formula & symmetry & case & functional & result \\
\hline
Zr3AlN & No. 63 & Hf_Zr (14-fold site), 5.56% Hf & rev-vdW-DF2 & density of states within about 0.4 eV of the Fermi level 0.618 states/eV per atom \\
Ti6N2O & No. 162 & Bi_Ti, 16.7% Bi & r²SCAN & density of states within about 0.4 eV of the Fermi level 0.465 states/eV per atom \\
CoAl3 & No. 2 & - & GGA-PBEsol & density of states within about 0.4 eV of the Fermi level 0.279 states/eV per atom \\
τ-Co23B6 & - & Ge_Co (next to 3 B), 1 in 23 & r²SCAN & density of states within about 0.4 eV of the Fermi level 0.848 states/eV per atom; spin polarisation near the Fermi level -61.73 %; net spin moment of the cell 33.47 μB; largest spin moment on one atom 2.288 μB \\